DFT results

Crystal	System	Theory	Remark	Result
self-trapped holes (a peroxide at charge +2) in amorphous InGaZnO4 of low density (5.53 g/cm³)	on atoms within a few Å of an O site at the VBM, initial bond lengths O–Ga 1.95 Å and O–Zn 1.97, 2.04, 2.08 Å	r2SCAN	a learned potential made the glass; not checked against measurements, and a related check on crystals missed; a single hole may be bound too weakly; one site in one model; includes a lasting rearrangement of the glass; a lower form of another sort isn't counted; the holes would rather be in the valence band	effective U parameter (correlation energy) -1.14 eV
atomic H on the Al-terminated θ-CuAl2(001) surface	1.4 H atoms per nm², energetically preferred site	r2SCAN+rVV10 on rescaled rev-vdW-DF2 geometries	the same calculation in rev-vdW-DF2 missed its lab check on pure metals	adsorption energy per H atom with respect to H₂ gas (negative when exothermic) -0.05 eV